Calculated properties

r2SCAN+U predicts that KNiF4 (space group P4/mmm) (remark: the magnetic order is undecided) has a net magnetic moment of 0.17 μB per atom. DFT-PBE predicts that LiNiSi2 (space group Cmcm) has a net magnetic moment of 0.00 μB per atom. DFT-r2SCAN predicts that VO2 (space group P4/nmm) has a net magnetic moment of 0.00 μB per atom. DFT-r2SCAN gives Cs2BiOF3 (space group Pmc21) a net magnetic moment of 0.00 μB per atom. DFT-r2SCAN gives Zr₅Pb₃Se (space group P6₃/mcm) a net magnetic moment of 0.00 μB per atom. r2SCAN+U predicts that MnFeO₃ (space group R-3) has a net magnetic moment of 0.20 μB per atom. DFT-PBE predicts that lithium tungsten oxide (space group Fddd) has a net magnetic moment of 0.00 μB per atom. r2SCAN+U gives LiCr2F6 (space group Cccm) a net magnetic moment of 0.00 μB per atom. DFT-r2SCAN gives Ga2TeSe4 (space group I4/m) a net magnetic moment of 0.00 μB per atom. r2SCAN+rVV10 gives Pm₂Ac₃AsS₃ (space group P3m1) (remark: 4f moments left out; the magnetic order is undecided) a net magnetic moment of 0.15 μB per atom. DFT-r2SCAN predicts that Ni3Sb2S2 (space group R-3c) has a net magnetic moment of 0.00 μB per atom. DFT-r2SCAN gives CsBiS2 (space group P21/c) a net magnetic moment of 0.00 μB per atom. r2SCAN+rVV10 gives MnBeAs (space group Pnma) a net magnetic moment of 0.00 μB per atom. DFT-PBE predicts that rhodium diphosphide (space group Pa-3) has a net magnetic moment of 0.00 μB per atom. DFT-r2SCAN gives K₂ScH₄ (space group I4/mmm) a net magnetic moment of 0.00 μB per atom. DFT-r2SCAN gives RbGdSe₂ (space group R-3m) a net magnetic moment of 0.00 μB per atom. DFT-PBE predicts that WAlB (space group Cmcm) has a net magnetic moment of 0.00 μB per atom. HSE06+D3 gives LiAuS (space group Cmme) a net magnetic moment of 0.00 μB per atom. DFT-r2SCAN gives KNdO2 (space group R-3m) (remark: 4f moments left out) a net magnetic moment of 0.00 μB per atom. DFT-PBE predicts that CaPdTe (space group P6₃mc) has a net magnetic moment of 0.00 μB per atom. DFT-PBE predicts that cesium tellurite (space group P6₃) has a net magnetic moment of 0.00 μB per atom. DFT-r2SCAN gives rutile manganese difluoride (space group P4₂/mnm) a net magnetic moment of 0.00 μB per atom. DFT-PBE predicts that GdFe₂Ni₃ (space group P6/mmm) has a net magnetic moment of 0.09 μB per atom. DFT-PBE gives Ca₂RuH₆ (space group Fm-3m) a net magnetic moment of 0.00 μB per atom.